DFT results

Calculations on monoclinic Li5ReO6 in C2/m with PBEsol yield an average bond length from Li to its 4 closest atoms of 2.061 Å.